DFT results

HSE06 gives substitutional C on the O site paired with substitutional Lu on the Hf site (CO–LuHf) in baddeleyite-type HfO<sub>2</sub> (charge 0, spin 1/2, on the O site with 3 Hf at a mean 2.08 Å, about C1 symmetry, nucleus: O with 3 Hf at 2.05 to 2.09 Å, 2.76 Å from the atom with the most spin) a ¹⁷O Fermi contact term of -12.5 MHz, an anisotropic ¹⁷O hyperfine coupling constant b (A∥ = a + 2b) of -4.53 MHz, a quadrupolar coupling constant χ of oxygen-17 of -0.93 MHz, a nuclear quadrupole coupling asymmetry η of 0.76, a N↑ − N↓ in the atom's Voronoi cell of 0.029 electrons and a net s-electron spin within the atom's projector augmented-wave sphere of 0.002 electrons.
DD-PBE0 on HSE06 geometries predicts that substitutional Ni on the Sn site (NiSn) in rutile SnO<sub>2</sub> [#136] (charge -1, spin 3/2, about D2h symmetry, nucleus: O with 1 Ni at 2.01 Å and 2 Sn at 2.05 Å, 2.01 Å from the atom with the most spin, mean of 2 alike) (remark: the ground state is unsure) has a ¹⁷O Fermi contact term of -24.7 MHz, an anisotropic ¹⁷O hyperfine coupling constant b (A∥ = a + 2b) of -4.18 MHz, a quadrupolar coupling constant χ of oxygen-17 of 6.09 MHz and a N↑ − N↓ in the atom's Voronoi cell of 0.132 electrons.
HSE06 gives C on O's site next to Si on Zr's site in monoclinic ZrO2 [P21/c] (charge +1, spin 1/2, on the O site with 4 Zr at a mean 2.21 Å, about C1 symmetry, nucleus: O with 3 Zr at 2.06 to 2.18 Å, 2.86 Å from the atom with the most spin) (remark: this charge is never the stable one) a ¹⁷O Fermi contact term of -6.53 MHz, an anisotropic ¹⁷O hyperfine coupling constant b (A∥ = a + 2b) of -1.53 MHz, a quadrupolar coupling constant χ of oxygen-17 of 1.03 MHz, a nuclear quadrupole coupling asymmetry η of 0.16, a N↑ − N↓ in the atom's Voronoi cell of 0.011 electrons and a net s-electron spin within the atom's projector augmented-wave sphere of 0.001 electrons.
PBEsol on HSE06 geometries gives La on Al's site next to Y on Al's site in alpha-Al2O3 [R-3c] (charge +1, spin 1/2, about C1 symmetry, nucleus: O with 2 Al at 1.88 to 1.95 Å, 1 O at 2.12 Å, 1 La at 2.20 Å and 1 Y at 2.26 Å, 2.12 Å from the atom with the most spin) a ¹⁷O Fermi contact term of -46.6 MHz, an anisotropic ¹⁷O hyperfine coupling constant b (A∥ = a + 2b) of -56.5 MHz, a quadrupolar coupling constant χ of oxygen-17 of -4.78 MHz and a N↑ − N↓ in the atom's Voronoi cell of 0.344 electrons.
PBEsol on HSE06 geometries predicts that substitutional Ca on the Ga site paired with substitutional Ti on the Ga site (CaGa–TiGa) in monoclinic Ga<sub>2</sub>O<sub>3</sub> (charge +1, spin 1/2, on the Ga site with 6 O at a mean 2.00 Å and the Ga site with 6 O at a mean 2.00 Å, about C1 symmetry, nucleus: O with 3 Ga at 1.84 to 1.97 Å, 2.79 Å from the atom with the most spin) has a ¹⁷O Fermi contact term of -11.0 MHz, an anisotropic ¹⁷O hyperfine coupling constant b (A∥ = a + 2b) of -18.1 MHz, a quadrupolar coupling constant χ of oxygen-17 of 3.18 MHz and a N↑ − N↓ in the atom's Voronoi cell of 0.116 electrons.
PBEsol on HSE06 geometries predicts that F on O's site next to Mg on Ti's site in tetragonal SrTiO3 [I4/mcm] (charge 0, spin 1/2, on the O site with 4 Sr and 2 Ti at a mean 2.49 Å, about C1 symmetry, nucleus: O with 2 Ti at 1.93 to 2.00 Å and 2 Sr at 2.65 to 2.74 Å, 2.68 Å from the atom with the most spin) (remark: this charge is never the stable one; some of the distortion may be the host's own) has a ¹⁷O Fermi contact term of -4.73 MHz, an anisotropic ¹⁷O hyperfine coupling constant b (A∥ = a + 2b) of -11.8 MHz, a quadrupolar coupling constant χ of oxygen-17 of -1.19 MHz and a N↑ − N↓ in the atom's Voronoi cell of 0.075 electrons.
HSE06 predicts that substitutional F on the O site paired with substitutional Y on the Zr site (FO–YZr) in ordered Hf<sub>0.5</sub>Zr<sub>0.5</sub>O<sub>2</sub> [#7] (polar orthorhombic phase, Hf and Zr in alternate (001) planes, charge +1, spin 1/2, on the O site with 1 Hf and 2 Zr at a mean 2.11 Å, about C1 symmetry, nucleus: O with 2 Hf at 2.12 to 2.17 Å, 1 Y at 2.37 Å and 1 O at 2.39 Å, with the most spin) (remark: a lower, rearranged state exists) has a ¹⁷O Fermi contact term of -50.7 MHz, an anisotropic ¹⁷O hyperfine coupling constant b (A∥ = a + 2b) of -104 MHz, a quadrupolar coupling constant χ of oxygen-17 of -11.4 MHz, a nuclear quadrupole coupling asymmetry η of 0.13, a N↑ − N↓ in the atom's Voronoi cell of 0.673 electrons and a net s-electron spin within the atom's projector augmented-wave sphere of 0.011 electrons.
r²SCAN on HSE06 geometries gives substitutional N on the O site paired with substitutional Na on the Zn site (NO–NaZn) in wurtzite ZnO [#186] (charge -1, spin 1/2, about C3v symmetry, nucleus: O with 3 Zn at 1.91 to 1.92 Å and 1 Na at 2.17 Å, 3.6 Å from the atom with the most spin, mean of 3 alike) (remark: in a test radical the isotropic part was over 25% off the all-electron value) a ¹⁷O Fermi contact term of -0.52 MHz and an anisotropic ¹⁷O hyperfine coupling constant b (A∥ = a + 2b) of -0.94 MHz.
PBEsol on HSE06 geometries predicts that Ir in an interstitial position (Ir<sub>i</sub>) in α-quartz SiO<sub>2</sub> [#154] (charge +2, spin 1/2, about C1 symmetry, nucleus: O with 2 Si at 1.68 to 1.69 Å and 1 Ir at 2.07 Å, 2.07 Å from the atom with the most spin) has a ¹⁷O Fermi contact term of -4.51 MHz, an anisotropic ¹⁷O hyperfine coupling constant b (A∥ = a + 2b) of -1.74 MHz, a quadrupolar coupling constant χ of oxygen-17 of 6.34 MHz and a N↑ − N↓ in the atom's Voronoi cell of 0.006 electrons.
DD-PBE0 on HSE06 geometries predicts that substitutional Al on the Mg site paired with substitutional N on the O site (AlMg–NO) in magnesium oxide (MgO) [#225] (charge +1, spin 1/2, about C2v symmetry, nucleus: O with 6 Mg at 2.09 to 2.11 Å, 3.06 Å from the atom with the most spin, mean of 4 alike) has a ¹⁷O Fermi contact term of -0.40 MHz, an anisotropic ¹⁷O hyperfine coupling constant b (A∥ = a + 2b) of -1.17 MHz, a quadrupolar coupling constant χ of oxygen-17 of 0.13 MHz and a N↑ − N↓ in the atom's Voronoi cell of 0.004 electrons.
PBEsol on HSE06 geometries gives substitutional Os on the In site (OsIn) in bixbyite In<sub>2</sub>O<sub>3</sub> (charge +3, spin 1, on the In site with 6 O at a mean 2.19 Å, about C2 symmetry, nucleus: O with 1 Os at 2.08 Å and 3 In at 2.16 to 2.30 Å, 2.08 Å from the atom with the most spin, mean of 2 alike) a ¹⁷O Fermi contact term of 1.00 MHz, an anisotropic ¹⁷O hyperfine coupling constant b (A∥ = a + 2b) of -2.25 MHz, a quadrupolar coupling constant χ of oxygen-17 of -2.41 MHz and a N↑ − N↓ in the atom's Voronoi cell of 0.034 electrons.
DD-PBE0 on HSE06 geometries gives substitutional N on the O site paired with substitutional N on the O site (NO–NO) in hafnon (HfSiO<sub>4</sub>) (charge -1, spin 1/2, about C1 symmetry, nucleus: O with 1 Si at 1.63 Å and 2 Hf at 2.12 to 2.25 Å, 2.81 Å from the atom with the most spin) (remark: this charge is never the stable one) a ¹⁷O Fermi contact term of -3.58 MHz, an anisotropic ¹⁷O hyperfine coupling constant b (A∥ = a + 2b) of -2.77 MHz and a N↑ − N↓ in the atom's Voronoi cell of 0.014 electrons.